DFT results

Ta2W3C2N3 [#156] was studied in r²SCAN+SOC, where its formation energy per atom equals -0.58 eV/atom.
Within MACE-MPA-0 (machine-learned potential), Zr2CuAs4 [#115] (+0.75% biaxial strain in the (001) plane) is found to have an atomic volume of 18.5 Å³/atom.
chalcopyrite BeSnAs2 [I-42d] was studied in r²SCAN, where its wavenumber of the lowest-lying optical phonon at the Brillouin zone centre (negative if imaginary) equals 83.80 cm^-1, its mean κ_lat (T = 300 K) equals 24.61 W/m·K, its lattice thermal conductivity κ_⊥ (normal to c) at 300 K equals 24.90 W/m·K, its lattice thermal conductivity in the c direction at 300 K equals 24.02 W/m·K and its average lattice thermal conductivity of the isotopically pure crystal at 300 K equals 26.29 W/m·K.
Within HSE, V2Pd [#129] (at 2 GPa) (remark: doubtful: the k-mesh, or the interpolation on it, may be too coarse) is found to have a wavenumber of the lowest-lying optical phonon at the Brillouin zone centre (negative if imaginary) of 76.39 cm^-1.
SrCaAg2Ga2 [#164] was studied in WC, where its formation energy per atom equals -0.40 eV/atom.
TaWMo2As4 [#25] (on the lattice of TaWMo2P4) was studied in GGA-PBEsol, where its mean density of states in a window of roughly ±0.2 eV centred on E_F equals 0.440 states/eV per atom.
Ni3In2Ge [#191] (-1.6% biaxial strain in the (11-20) plane) was studied in HSE, where its wavenumber of the lowest-lying optical phonon at the Brillouin zone centre (negative if imaginary) equals -29.10 cm^-1.
TaRuAs [#216] was studied in RPA@r²SCAN, where its formation energy per atom equals -0.47 eV/atom.
TaNb3As4 [C2] was studied in r²SCAN, where its polycrystalline shear modulus in the Voigt-Reuss-Hill approximation equals 98.01 GPa, its Hill-averaged Young's modulus equals 248.0 GPa, its highest Γ-point phonon frequency of the simulation cell equals 287.4 cm^-1, its mixing energy relative to NbAs and TaAs in the I41md structure equals -1.644 meV/atom, its Poisson's ratio (Hill) equals 0.265 and its longitudinal sound velocity v_l (polycrystalline) equals 5.839 km s⁻¹.
Within HSE, MoGe [#129] is found to have a wavenumber of the lowest-lying optical phonon at the Brillouin zone centre (negative if imaginary) of 171.5 cm^-1.
Within LDA, Ir4Ga3Si [P4/mmm] is found to have an atomic volume of 13.5 Å³/atom.
Within LDA, Sr2Se3 [#109] (at 4 GPa) (remark: without LO-TO splitting) is found to have a highest Γ-point phonon frequency of 220 cm^-1.
Within r²SCAN, BaSrGa2Sn2 [#99] is found to have a formation energy per atom of -0.43 eV/atom.
Within optB88-vdW, Ta3Rh [#223] is found to have a formation energy per atom of -0.31 eV/atom.
AuCu4Sn [#216] was studied in HSE (remark: doubtful: it includes the strain energy of another functional's geometry), where its formation energy per atom equals -0.02 eV/atom.
Within r²SCAN+rVV10, YAlI4 [#12] (remark: doubtful) is found to have an electron effective mass m* of 0.89 m_0.
MgZnSSe [P-4m2] was studied in GGA-PBEsol, where its wavenumber of the lowest-lying optical phonon at the Brillouin zone centre (negative if imaginary) equals 51.78 cm^-1, its average high-frequency dielectric constant equals 5.516, its n_avg (long-wavelength limit, mean over directions) equals 2.349 and its n_e − n_o equals -0.039.
gallium niobate [#82] (on the lattice of GaVO4) was studied in r²SCAN (remark: without LO-TO splitting), where its highest Γ-point phonon frequency equals 962 cm^-1.
ordered ScZn0.75Mg0.25 [#166] (on the lattice of Sc4Zn3Al) was studied in GGA-PBEsol, where its mean density of states in a window of roughly ±0.2 eV centred on E_F equals 0.963 states/eV per atom.
Hf4Nb3 [I4/mmm] was studied in r²SCAN, where its crystal density equals 11.57 g/cm³, its nearest-neighbor distance averaged over all atoms equals 2.965 Å, its a equals 3.602 Å, its lattice parameter c equals 21.96 Å and its ⟨d_NN⟩ (Hf site, 8-fold coordination) equals 3.005 Å.
Within r²SCAN, SrPdO3 [#12] (-1% biaxial strain in the (010) plane) is found to have a longest Pd–X distance (X = first-shell neighbor) of 2.019 Å and an ε_⊥ (normal to the (010) plane) of 0.690 %.
Within LDA, MgCdSi2P4 [I-4] is found to have a hole effective mass (harmonic mean over directions) of 0.346 m_0, a polycrystalline shear modulus in the Voigt-Reuss-Hill approximation of 38.27 GPa, a Hill-averaged Young's modulus of 99.68 GPa, a highest Γ-point phonon frequency of the simulation cell of 483.4 cm^-1, a mixing energy relative to MgSiP2 and CdSiP2 in the I-42d structure of -1.807 meV/atom and a Poisson's ratio (Hill) of 0.302.
Within r²SCAN, InNbS4 [#13] (remark: doubtful) is found to have an electron effective mass m* of 0.49 m_0.
Within rigid-ion Morse (force field), strontium zinc oxide [#166] (remark: doubtful: it relaxed to a cell whose proportions differ from the given one's by over 8%; without LO-TO splitting) is found to have a highest Γ-point phonon frequency of 792 cm^-1.